First-principles data

formula	space group	case	theory	remark	result
wurtzite-type Al0.75Sc0.25N with yttrium substituted on 8.33% of the cation sites	-	(0001) film at -1% biaxial strain, one quasi-random Al32Sc12Y4N48 cell	DFT-PBEsol	not checked against measurements	a lattice parameter 3.257 Å; unit-cell parameter c 5.075 Å
Ta2O5 (amorphous)	-	one H2O molecule, at one cell's bottleneck, in a ring of 6 Ta and 6 O atoms, centred 2.34 Å from the nearest atom of the undisturbed glass, closest contact H to O 1.69 Å, at the transition state	r²SCAN+rVV10	a learned potential made the glass; for the intact gas, which may also react with the glass	q_Bader(molecule) -0.03 e; internuclear distance of the longest bond in the molecule 0.976 Å; displacement of the most displaced atom of the amorphous host 0.21 Å; distortion energy of the glass matrix 0.31 eV
elementary step O2* → 2O* on Ru(0001) in the presence of 1.9 acac* per nm²	-	1.59 nm² cell, acac: acetylacetonate	harmonic transition-state theory on optB88-vdW//rev-vdW-DF2	the same calculation in rev-vdW-DF2 missed its lab check on clean surfaces' barriers; an adsorbed state may be short-lived; no saddle, as the path falls straight to the products	log₁₀ of the forward rate constant kf (s⁻¹) at 200 °C 11.3; log₁₀ of the forward rate constant kf (s⁻¹) at 300 °C 11.6; log₁₀ of the forward rate constant kf (s⁻¹) at 400 °C 11.7
the reaction CH3C(CH2)N* → CH3C(CH)N* + H* on Co(0001)	-	-	harmonic transition-state theory on RPBE//rev-vdW-DF2	-	log₁₀ of the forward rate constant kf (s⁻¹) at 200 °C 8.3; log₁₀ of the forward rate constant kf (s⁻¹) at 300 °C 9.2; log₁₀ of the forward rate constant kf (s⁻¹) at 400 °C 9.9; log10 of the reverse rate constant in s⁻¹ at 300 °C, per site at unit coverages 8.9
gas-phase dissociation TiCpCl → TiCl + Cp	-	-	CCSD(T)//ωB97X-D3(BJ)	not checked against measurements	bond dissociation energy (BDE) at 0 K 4.88 eV
bare W(110) surface	-	MoOF4 adsorbed on a full inhibitor layer of butanethiol (bound by BuSH → C4H9* + S* + ½ H2; 2.7 per nm²), 1.48 nm² cell	transition-state theory on rev-vdW-DF2//r²SCAN+rVV10	not checked against measurements; the inhibitors move aside, over an unknown barrier; with estimated vibrations	Arrhenius E_des for intact molecular desorption at 400 °C 2.32 eV; log10 k_des (k_des in s⁻¹) for desorption of the intact molecule at 250 °C -3.9; log10 k_des (k_des in s⁻¹) for desorption of the intact molecule at 400 °C 1.1; log10 k_des (k_des in s⁻¹) for desorption of the intact molecule at 550 °C 4.3
gas-phase dissociative electron attachment e⁻ + SiH3(NEt2) → SiH2(NEt2) + H⁻	-	-	PBE0-D3(BJ)//ωB97X-D3(BJ)	not checked against measurements	thermodynamic energy threshold E_thr at 0 K 2.97 eV
the aqueous oxidation of the Si-Si bond of Si(SiH3)2(OH)-SiH3 (a cluster model of silicon) by H2O2 with HCl	-	3 further explicit waters, etchant at 1 mol/L, its parts already together, multistep oxidation	LC-ωPBE-D3(BJ)/SMD//B3LYP-D4	this method missed its lab check	maximum Gibbs energy rise from the reactants or any minimum to a later transition state at 25 °C 135.4 kJ/mol; log10(k_Eyring/s⁻¹) per bond at 25 °C with 1 mol/L pre-associated etchant -10.9
free-standing θ-Al2O3(100) slab (C2/m) with 2 cation layers	-	indexed on a 11.8 × 2.9 × 5.6 Å cell, bare	HSE06 on r²SCAN+rVV10 geometries	not checked against measurements	γ_surf (mean of both faces) 0.62 J m⁻²; energy relative to the bulk α (corundum, R-3c) phase 360.4 meV per cation; energy of the crystal that it was cut from relative to the bulk α (corundum, R-3c) phase 44.9 meV per cation; magnitude of the vacuum-level offset between the two faces 0.01 eV
gas-phase dissociative ionization e⁻ + CF3OCH3 → CF3O⁺ (much stretched) + CH3 + 2 e⁻	-	parent molecule: methyl trifluoromethyl ether	ωB97M-V//ωB97X-D3(BJ)	DFT may falsely share the charge between the ion's pieces	thermodynamic energy threshold E_thr at 0 K 16.88 eV
a-In2O3	-	O atom (bonded to 3 In; to 4 In without the defect; 3.74 Å from the defect) at interstitial H (charge -1; as a hydroxyl; nearest metals In at 2.6 Å, In at 2.7 Å, In at 2.8 Å, In at 2.9 Å and In at 2.9 Å)	HSE06 on r²SCAN geometries	such values missed their lab check; a learned potential made the glass; it may ionize in a larger cell; metals trap two of the electrons, and in HSE06 such forms are almost never as stable as charge +1; includes a lasting rearrangement of the glass	nuclear quadrupole coupling constant C_Q of ¹⁷O 2.77 MHz
vacancy-compensated Mg-doped Hf0.5Zr0.5O2 (monoclinic, P21/c) with 3.12% Mg on cation sites and 1.56% vacancies on O sites	-	clamped to the polar phase's (111) plane at +2% biaxial strain, in its own lowest orientation, one quasi-random Zr16Hf15MgO63 cell	r²SCAN+rVV10	not checked against measurements	calculated band gap Eg (counting any defect levels) 4.15 eV
SiF2I adsorbed on Si-terminated hexagonal MoSi2(10-11)	-	-	optB88-vdW//rev-vdW-DF2	the same calculation in rev-vdW-DF2 missed its lab check	formation energy w.r.t. HF(g) + SiH4(g) + HI(g) + H2(g) -4.28 eV
initially bare Si(100), with buckled dimers (p(2×2)), after adsorbing 5.1 F per nm²	-	1.18 nm² cell	r²SCAN+rVV10	-	N_broken (back bonds, per cell) 0.0
wurtzite-type GaN with scandium substituted on 16.7% of the cation sites	-	(0001) film at +2% biaxial strain, one quasi-random Ga40Sc8N48 cell	DFT-PBEsol	not checked against measurements	stiffened longitudinal acoustic velocity along c 7.11 km s⁻¹
amorphous oxide with a metal composition of In:Ga:Zn = 4:2:3	-	O atom (bonded to 3 In and 1 Ga; 3.06 Å from the defect) at an O vacancy (charge 0; the missing O was bonded to 2 In and 1 Ga; nearest metals Ga at 1.6 Å, In at 1.8 Å, In at 1.9 Å, In at 3.1 Å and Ga at 3.3 Å)	DFT-r2SCAN	not checked against measurements; a learned potential made the glass; with the core hole its sign may differ	initial-state ΔBE(O 1s) vs. the O mean in the defect-free film 0.38 eV; O 1s binding energy shift in the initial-state approximation, relative to the same atom without the defect -0.04 eV
a-HfO2 (6.7 OH/nm²)	-	reaction CF3C2H4SH → C3H4F3S* + H* (by S-H scission), 1.19 nm² cell, gas at 10 Pa	transition-state theory on r²SCAN+rVV10	this method missed its lab check on sticking probabilities; one patch of a glass that a learned potential made; the product can fall back, so it assumes a further step that takes 1 s; the product is barely a minimum; with estimated vibrations	log10 of net reaction events per site per second at 150 °C, disregarding competing reactions -1.3; log10 of net reaction events per site per second at 250 °C, disregarding competing reactions -3.8; log10 of net reaction events per site per second at 350 °C, disregarding competing reactions -5.4; log10 of net reaction events per site per second at 450 °C, disregarding competing reactions -6.6
reaction of AlH(CH3)2 with HCOOH to form Al(HCOO)(CH3)2 and H2 in the gas phase	-	-	transition-state theory with Eckart tunneling on CCSD(T)//ωB97X-D3(BJ)	the same calculation in ωB97M-V missed its lab check on rates; in ωB97M-V at 300 °C it's limited by collisions, so only an upper bound; part of the path wasn't followed, so the barrier may be higher; overstated, as the saddle lies below the reactants	decadic logarithm of the reaction rate constant in cm³ per molecule per second at 100 °C in the high-pressure limit -9.4; decadic logarithm of the reaction rate constant in cm³ per molecule per second at 200 °C in the high-pressure limit -9.3; decadic logarithm of the reaction rate constant in cm³ per molecule per second at 300 °C in the high-pressure limit -9.3; decadic logarithm of the reaction rate constant in cm³ per molecule per second at 400 °C in the high-pressure limit -9.2
reaction Co(CH3C(O)CHC(CH2)O)(acac)2* → Co(acac)2* + CH3C(O)CHC(CH2)O* on Co/Si-terminated CoSi(100)	-	acac: acetylacetonate	optB88-vdW//rev-vdW-DF2	this method puts whole depositions too far uphill	surface reaction energy ΔE, each adsorbate in its own cell -0.38 eV
amorphous Ga2O3	-	O atom (bonded to 3 Ga at 1.86 to 1.92 Å) (the lower in coupling of 2 such), defect-free, quenched sample 3	LAK on r²SCAN geometries	such values missed their lab check; a learned potential made the glass	nuclear quadrupole coupling constant C_Q of ¹⁷O 3.09 MHz
an isolated pair of neutral Se and Rb atoms	-	lowest electronic state found, head-on collision, by centre-of-mass energy	scalar-relativistic CCSD(T)	not checked against measurements	distance of closest approach at 1 eV 2.124 Å; distance of closest approach at 3 eV 1.990 Å; distance of closest approach at 10 eV 1.735 Å; distance of closest approach at 30 eV 1.439 Å; distance of closest approach at 100 eV 1.129 Å; distance of closest approach at 300 eV 0.856 Å
pristine NiSi(010) in the Pnma setting with b as the smallest lattice parameter	-	O atom (in C3NiO3; bonded to C; one of 3 alike) of reacted Ni(CO)4 (split into C3NiO3 (on Ni and Si) and CO (on Ni)), coverage 0.89 per nm²	r²SCAN ΔSCF on r²SCAN+rVV10 geometries	its lab check passed, but had no case like this; the thin slab distorts; the surface is metastable, as it has a lower form; other products may be lower	BE(O 1s) relative to the Fermi edge with single-line experimental calibration 532.83 eV
hydrogenated amorphous silicon carbide (SiC:H) with 42% H (modelled as Si40C44H60)	-	reaction Si-H + HF → Si-F + H2 of one molecule with one Si-H bond, at one 1.5 Å bond picked for a low product, with the attacked Si bonded to 1 H and 3 C, and the leaving H to 1 Si, with the molecule beside it, before it reacts	r²SCAN+rVV10	the glass is a bond-switching model	distance between the attacked Si and the leaving H 1.53 Å; r(Si_attacked–F_molecule) 3.49 Å; distance d(F–H) between the molecule's F and the H being transferred 0.95 Å; interatomic distance from the departing H to the transferring H 1.45 Å
monoclinic (P21/c) Hf0.5Zr0.5O2 with V on 6.25% of cation sites and N on 3.12% of anion sites	-	stress-free, one quasi-random Hf15Zr15V2O62N2 cell	DFT (LDA)	not checked against measurements	one third of the trace of the optical dielectric tensor 5.38
abstraction reaction Ga(C2H5)3 + H → Ga(CH3CH)(C2H5)2 + H2 in the gas phase	-	-	transition-state theory with Eckart tunneling on PW6B95-D3(BJ)//ωB97X-D3(BJ)	-	decadic logarithm of the reaction rate constant in cm³ per molecule per second at 100 °C in the high-pressure limit -11.8; decadic logarithm of the reaction rate constant in cm³ per molecule per second at 200 °C in the high-pressure limit -11.5; decadic logarithm of the reaction rate constant in cm³ per molecule per second at 300 °C in the high-pressure limit -11.2; decadic logarithm of the reaction rate constant in cm³ per molecule per second at 400 °C in the high-pressure limit -11.0
hydrogen interstitial near the heterointerface of an amorphous HfO2 film on amorphous InGaZn4O7	-	5.8 Å into the amorphous InGaZn4O7 from interface 1, bonded to 1 O at charge +1, bonded to 1 In at charge -1	DFT-HSE06	one site in one model; one charge is only metastable; the glass itself may hold the carrier; this method missed its lab check	(+1/-1) charge transition level above the a-InGaZn4O7 VBM 3.18 eV; CTL (+1/-1) depth below the a-InGaZn4O7 CBM -0.71 eV; (+1/-1) charge transition level above the a-HfO2 VBM 2.87 eV; CTL (+1/-1) depth below the a-HfO2 CBM 2.68 eV
on-top (AbA AbA) configuration of parallel double-layer MoSe2	-	at +2% biaxial strain, sites lettered from the bottom, anions in capitals	HSE06-D3(BJ) on r²SCAN+rVV10 geometries	not checked against measurements; sensitive to the layer spacing, which this method didn't relax	energy difference ΔE with respect to the AbA BcB stacking order 143.78 meV per unit cell
the gas-phase reaction InCl2(NHEt) → InCl2(NH2) + C2H4	-	-	ωB97M-V	-	magnitude of the imaginary frequency at the transition state 1183 cm^-1; internuclear distance of the partially broken C-H bond in the activated complex 1.725 Å; internuclear distance of the partially broken N-C bond in the activated complex 1.576 Å; forming N-H bond length in the transition state 1.149 Å
Rh	Fm-3m	free-standing 0.66 nm thick (111) film, 3 atomic layers, with 8 Cl atoms/nm² adsorbed in an ordered layer on the top face, 300 K, current along [10-1]	DFT-r2SCAN	not checked against measurements; the adsorbed atoms are so close that they probably repel and overlap	conductance per unit width in the ballistic limit (Fermi energy shifted by -0.2 eV) 14.0 G₀/nm; conductance per unit width in the ballistic limit (Fermi energy shifted by -0.1 eV) 14.1 G₀/nm; conductance per unit width in the ballistic limit (Fermi energy shifted by +0.1 eV) 12.4 G₀/nm; conductance per unit width in the ballistic limit (Fermi energy shifted by +0.2 eV) 12.6 G₀/nm
hydroxylated m-ZrO2(-111) slab carrying 4.5 bridging OH per nm²	-	reaction Zr(NMe2)4 → Zr(NMe2)3* + NMe2* (Zr(NMe2)4 = tetrakis(dimethylamido)zirconium) at a full inhibitor layer of (dimethylamino)trimethylsilane (bound by SiMe3(NMe2) + H* → SiC3H9* + C2H7N; 3.0 per nm²), less one molecule per cell,, 1.33 nm² cell, gas at 10 Pa	transition-state theory on optB88-vdW//r²SCAN+rVV10	not checked against measurements; from a constrained structure, not a true saddle; other bonds change too; with estimated vibrations	common logarithm of the forward reaction rate coefficient (per second, from the adsorbed state) at 250 °C 2.9
V_O near the a-SiO2/a-InGaZnO4 interface, model 2	-	5.4 Å into the amorphous SiO2 from interface 1, total charge 0, reaction: Si-Si + H2S → Si-SH + H-Si	RPBE	one path at one site in one model; an end point may not be fully relaxed; more than one step, with one saddle converged; the path dips below its start; not checked against measurements	activation barrier in the forward direction 1.82 eV
O diffusion from a deeper to a shallower site at Al/Sc-terminated Al3Sc(111)	-	the most weakly bound atom of an adsorbed layer of 10.3 O atoms/nm² (9 per cell), with the others left on the surface, from its most stable site up to 2.15 Å deep to that on the surface	RPBE on rescaled rev-vdW-DF2 geometries	not checked against measurements; the layer reconstructs the surface, and other reconstructions may be lower	ZPE-uncorrected overall barrier 1.77 eV